Compound & Space group & Functional & Remark & Energy of mixing from Zn4S3Te and Zn4S3Se in the R3m structure [meV/atom] \\
\hline
Zn8S6TeSe & Pm & N12 & doubtful: it includes the strain energy of another functional's geometry & 1.559 \\